Task: estimate the BLYP result for a (001)-oriented film of Al₂Ni₂Co (thickness: approx. 7 Å, indexing: ordered cell, substitution: Cu for outermost Ni).
Answer: work function 4.1 eV

Q: What does r2SCAN give for Mg-site Cu in Mg₂SrF₆ (space group P-31m, no. 162) (1-in-6 replacement)?
A: The total magnetization of the cell is 1 μB and the largest local spin magnetic moment μ_spin is 0.788 μB.

Q: What does PBEsol give for the (100) surface of Ni2AuIn2 (space group P4/mbm) (10.3 Å film)?
A: The surface energy per unit area is 1.6 J/m².

Q: What does PBEsol give for the NiPd₂Te₂ (110) surface (space group Ibam, no. 72) (film 10.9 angstroms in thickness)?
A: The electronic DOS in a window of about ±0.2 eV centered on the Fermi energy is 0.577 states/eV per atom.